Simulation summary

According to r2SCAN, trigonal Sn4Si3C (No. 156) (+2.25% (0001) biaxial strain, out-of-plane dimension fixed) has a N(E) within ~0.2 eV of EF of 0.086 states/eV per atom, an energy difference ΔE with respect to the unstrained lattice of 12.43 meV atom⁻¹ and an average in-plane stress (σxx + σyy)/2 (tensile > 0) of 3.452 GPa.